Task: estimate the HSE06 result for the F–Si complex (F(O)–Si(Hf)) in hafnon (HfSiO4) (charge 0, spin 1/2, about C1 symmetry, nucleus: O with 2 Si at 1.66 to 1.74 Å and 1 Hf at 2.35 Å, 1.74 Å from the atom with the most spin).
Answer: smallest-magnitude principal value of the ¹⁷O hyperfine tensor -69.9 MHz, principal component of A(¹⁷O) with the second-largest magnitude -70.2 MHz, ¹⁷O principal hyperfine coupling constant (largest in magnitude) -94.7 MHz and core correction A_1c to the ¹⁷O Fermi-contact hyperfine coupling 5.14 MHz

Task: estimate the RPBE result for C diffusion along the Σ5 (210)[001] symmetric tilt grain boundary in bcc W (remark: the same calculation in r2SCAN missed its lab check).
Answer: substitutional C energy relative to the most stable C site there 0.19 eV and energy difference between interstitial C and the most stable state of C there 0.00 eV

Q: What does LAK on r2SCAN geometries give for an O atom (bonded to 1 Ga and 2 Zn; 2.83 Å from the defect) at an O vacancy (charge 0; the missing O was bonded to 2 Ga and 1 Zn; nearest metals Zn at 1.5 Å, Ga at 1.9 Å, Ga at 2.4 Å, Ga at 2.9 Å and Zn at 3.2 Å) in gallium zinc oxide (amorphous, 1 Ga per 2 Zn) (remark: such values missed their lab check; a learned potential made the glass; includes a lasting rearrangement of the glass)?
A: The ¹⁷O quadrupolar coupling constant C_Q is 4.44 MHz.

Q: What does r2SCAN give for an H-occupied O vacancy in amorphous In-Sn oxide with In:Sn = 5:1 (mean value over the sites) (remark: a learned potential made the glass; not checked against measurements; leaves out levels buried in the valence band, so may be too shallow; some of its traps are shallow in r2SCAN, and may ionise in a larger cell)?
A: The filled KS defect level referenced to the conduction-band minimum, charge -1 is -0.02 eV.